Computed values

Calculations on 2H-MoTe2 (P63/mmc) doped on the Te site to I/(I + Te) = 6.25% (1.6×10²¹ cm⁻³) (bulk layered crystal, periodic array of neutral dopants, at the undoped r2SCAN+rVV10 lattice, a competing form, site symmetry 3m) with r²SCAN+rVV10 (remark: not checked against measurements) yield a total energy relative to the favored structure with 3m site symmetry of 0.06 eV, an average distance from I to its nearest neighbors of 2.783 Å and an I offset from the regular lattice position of 0.03 Å.